We ran HSE06 ΔSCF on r2SCAN+rVV10 geometries on a Ge atom (in Cl3Ge; bonded to 3 Cl, and to O of the surface) of reacted GeCl4 (split into Cl3Ge (on O) and Cl (on Hf)) on amorphous HfO$_{2}$ surface at a coverage of 6.7 OH per nm² (adsorbed at a surface density of 0.84 × 10¹⁴ per cm²) (remark: its lab check passed, but had no case like this; one small patch, and a learned potential made the glass; a 3p hole stands in for the 3d one; other products may be lower) and found that its E$_{B}$(Ge 3d5/2) (adsorbate-free surface E$_{vac}$ = 0, calibrated to one experimental line) is 37.46 eV.